O adatom on the Ru(0001) surface with an initial CH2CHCHCH2 areal density of 2.0 nm⁻², 1.02 nm² surface supercell / rev-vdW-DF2 / net Bader charge of the adsorbate -0.89 e / ΔΦ (after minus before adsorption) 0.09 eV / highest adsorbate normal-mode frequency (harmonic approximation) 452 cm^-1
3-hexyne adsorbed on bare Mo(110), associative (non-dissociative) adsorption at 0.89 nm⁻² / r2SCAN+rVV10 / net Bader charge of the adsorbate -1.14 e / change in surface work function due to the adsorbate -0.81 eV